Simulation summary

monoclinic WMoS2Se2 in P2/m | vdW-DF2 (remark: doubtful) | electron band mass: 0.70 m_0
tetragonal CuCd2GaS4 in I-42m | DFT-HSE06 | electron band mass: 0.18 m_0
rhombohedral SrGeF6 in R-3m | DFT-r2SCAN | electron band mass: 0.60 m_0
monoclinic Ga6Al2P4SbAs3 in Cm | DFT-PBEsol | electron band mass: 0.09 m_0